First-principles data

The etch step (*O)3Si(NH2) + HCl(g) → (*O)2SiCl(NH2) + *OH (HCl breaking the Si-O back bond) on α-cristobalite SiO2(101) with 4.9 NH2 per nm² (1.63 nm² cell) was studied in r2SCAN+rVV10 (remark: the surface is metastable, as it has a lower form), where its Si–Cl distance of the newly created bond at the product geometry equals 2.07 Å and its O–H distance of the newly created bond at the product geometry equals 0.97 Å. Within r2SCAN+rVV10, the etch step (*Ge)2(*GeCl)SiCl + Cl2(g) → (*Ge)2SiCl2 + *GeCl2 (Cl2 breaking the Si-Ge dimer bond) on Si0.5Ge0.5(100)-(2×1), with one Cl on each dimer atom (at the Si that starts bonded to Cl at 2.04, Ge at 2.38, Ge at 2.39 and Ge at 2.46 Å, whose 2.46 Å bond breaks, 1.22 nm² cell) (remark: one random arrangement of the alloy) is found to have a Si–Cl distance of the newly created bond at the product geometry of 2.08 Å and a Ge–Cl distance of the newly created bond at the product geometry of 2.24 Å. The etch step (*O)2(*SiCl)SiCl + Cl2(g) → (*O)2SiCl2 + *SiCl2 (Cl2 breaking the Si-Si dimer bond; O inserted in two of its back bonds) on Cl-Si(100) surface (2×1, 1 Cl on each dimer atom) (1.18 nm² cell) was studied in r2SCAN+rVV10, where its length of the shorter of the two Si-Cl bonds formed, in the product equals 2.02 Å and its newly formed Si-Cl bond distance in the relaxed product, longer of two equals 2.04 Å. The etch step (*N)2(*NH)SiCl + Cl2(g) → (*N)(*NH)SiCl2 + *NCl (Cl2 breaking the Si-N back bond (to *N)) on (0001) surface of β-Si3N4 terminated by NH2 (6.0 nm⁻²) and NH (6.0 nm⁻²) (1.50 nm² cell) was studied in r2SCAN+rVV10, where its Si–Cl distance of the newly created bond at the product geometry equals 2.34 Å and its N–Cl distance of the newly created bond at the product geometry equals 1.77 Å.